Simulation summary

At the DFT (r2SCAN) level, HfPPd (P-62m) (on the lattice of HfPdAs) shows a mean distance to the closest neighbouring atom of 2.530 angstrom and a mean radius of the first coordination shell around the phosphorus site of 2.586 angstrom. At the PBEsol+DMFT level, MnMo7 (P4/mmm) (+0.8% biaxial strain in the (100) plane) shows a long-time d-shell moment in the paramagnet (maximum over sites) of 1.583 μ_B, a largest unscreened (instantaneous) d-shell local moment of 2.524 μ_B and a mass enhancement m*/m of 1.901. At the MACE-MPA-0 (machine-learned potential) level, Nb3Co (P4/mmm) shows an elastic tensor component C44 of 49.22 GPa, a polycrystalline Poisson's ratio ν (Hill average) of 0.375, a polycrystalline longitudinal elastic wave velocity vl of 5.622 km/s, an aggregate shear-wave velocity VS of 2.518 km/s and a Debye characteristic temperature from elastic data of 332.6 K. According to rigid-ion Morse (force field), strontium zirconium oxide (Cmcm) (+1.8% shear strain between [100] and [001]) has an energy relative to the unstrained structure of 1.077 meV/atom and a shear stress σs of 1.365 GPa.